At the RPBE level, a near-interface Si dangling bond backed by three O, SiO2 on Si0.5Ge0.5(001) strained to Si (3.6 Å into the amorphous SiO2 from interface 2, total charge 0, reaction: Si-H + H2O → Si-OH + H2) (remark: one path at one site in one model; an end point may not be fully relaxed; the products have a lower arrangement; not checked against measurements) shows a product-state energy referenced to the isolated neutral passivated defect and gaseous H2O of -0.14 eV.